Simulation summary

We ran GGA-PBE on hafnium ruthenium telluride (Hf6RuTe2) in P-62m, No. 189 and found that its volume is 21.2 A^3/atom.

We ran r2SCAN+U on niobium vanadium oxide (NbV2O6) in Pc, No. 7 and found that its largest site-resolved magnetic moment is 1.41 Bohr magnetons, its saturation magnetic polarisation Js is 0.36 T and its lowest energy among non-FM spin configurations, referenced to FM is 5 meV per magnetic atom.

We ran GGA-PBE on Mn2Ge in P-3m1 and found that its density ρ is 8.22 g/cm^3, its energy relative to the most stable decomposition products is 53 meV/atom, its E_coh is 3.89 eV/atom and its N(EF) is 0.68 per eV per atom.

We ran r²SCAN on potassium sodium cobalt iodide (K2NaCoI6) in Fm-3m, No. 225 (spin polarization neglected) and found that its volume is 37.5 A^3/atom.

When (NH4)2(Br2)Br2 in I4/mmm, No. 139 is calculated with r²SCAN, the high-frequency dielectric constant ε∞ (r2SCAN) is 4.13.

When CsRbNb2Cl6 in Fm-3m is calculated with r2SCAN+rVV10, the magnetic moment is 0.00 Bohr magnetons per atom.

We ran r2SCAN+U on KCrOF4 in I4 and found that its volume is 19.6 A^3/atom.

When CsSrBr3 in P4/mbm is calculated with optB86b-vdW, the volume is 40.0 A^3/atom.

When HfNi4Ga3 in Im-3m is calculated with r²SCAN, the magnetic moment is 0.00 Bohr magnetons per atom.

We ran r²SCAN on LiBF4 in I-4, No. 82 and found that its incompressibility is 5 GPa.

When spinel Co2SiO4 is calculated with r2SCAN+U, the calculated band gap is 2.60 eV.

We ran r2SCAN+U on sodium chromium rhenium oxide (Na2CrReO6) in C2/m, No. 12 and found that its magnetic moment is 0.00 Bohr magnetons per atom.

We ran r²SCAN on intermetallic TiNbGa2 in I4/mmm, No. 139 and found that its volume is 15.8 A^3/atom.

We ran r²SCAN on intermetallic PrMg5Bi4 in P-3m1, No. 164 and found that its heat of formation is -0.46 eV/atom.

We ran G0W0 from r2SCAN, before the exciton on cesium sodium lead chloride (CsNa2Pb2Cl7) in P4/mmm, No. 123 and found that its calculated G0W0 band gap without excitonic effects is 3.96 eV.

We ran r²SCAN on potassium lead oxide (K2PbO3) in P6_3/mcm, No. 193 and found that its heat of formation is -1.40 eV/atom.

When PtBrCl in P21/c is calculated with HSE06+D3, the calculated band gap is 2.74 eV.

When CaC2O4F2 in Fdd2, No. 43 is calculated with GGA-PBE, the density ρ is 2.06 g/cm^3 and the E_coh is 5.69 eV/atom.

We ran the learned potential PET-MAD, at its own relaxed structure and not DFT's on calcium lanthanum technetium oxide (CaLa3Tc4O12) in P-42m, No. 111 and found that its mean atomic volume of the MLFF-optimized structure is 12.32 A^3/atom, its MLIP formation energy (MLIP-relaxed structures) is -2.423 eV/atom and its ML-potential decomposition energy (negative if stable, all structures relaxed with the same potential) is 129 meV/atom.

When yttrium magnesium manganese germanide (Y3Mg3MnGe2) in P-62m, No. 189 is calculated with GGA-PBE, the calculated band gap is 0.00 eV.

When Cu2FeCrO4 in R-3m is calculated with r2SCAN+U, the density ρ is 5.54 g/cm^3 and the energy relative to the most stable decomposition products is 6 meV/atom.

We ran r²SCAN on LaGdAu2Ge2 in P3m1 and found that its volume is 22.7 A^3/atom.

We ran r²SCAN on intermetallic Mn2Ni3AuIn2 in P-4m2, No. 115 and found that its volume is 14.7 A^3/atom.

We ran r²SCAN on bismuth scandium oxide (BiScO3) in R-3, No. 148 and found that its heat of formation is -2.48 eV/atom.

When lithium beryllium fluoride (Li2BeF4) in Fd-3m, No. 227 is calculated with r²SCAN, the calculated band gap is 10.10 eV.

When EuBO3 in R-3c, No. 167 (U: 5, valence: 3) is calculated with r2SCAN+U, with Eu³⁺ and U = 5 eV, the r2SCAN+U energy of the highest occupied 4f state is -3.9 eV and the r2SCAN+U energy of the lowest unoccupied 4f state is 1.8 eV.

We ran HSE on barium zinc oxide (BaZnO2) in P3_221, No. 154 and found that its calculated band gap is 3.98 eV.

We ran QSGW with the vertex on Li3BAs2Se8 in P-4 and found that its vertex-corrected QSGW band gap is 2.35 eV and its minimum vertical gap Eg,dir at the vertex-corrected QSGW level is 2.38 eV.

When cobalt iron oxide (CoFe4O8) in R3m, No. 160 is calculated with r2SCAN+U, the density ρ is 4.81 g/cm^3 and the energy relative to the most stable decomposition products is 129 meV/atom.

We ran r²SCAN on NpPd2Ge2 in I4/mmm and found that its volume is 18.7 A^3/atom.

When colquiriite-type LiSrGaF6 is calculated with GGA-PBE, the heat of formation is -3.17 eV/atom.

When MnSe2O5 in C2/c, No. 15 is calculated with r2SCAN+U+rVV10, the largest site-resolved magnetic moment is 4.25 Bohr magnetons, the saturation magnetic polarisation Js is 0.00 T and the lowest energy among non-FM spin configurations, referenced to FM is -3 meV per magnetic atom.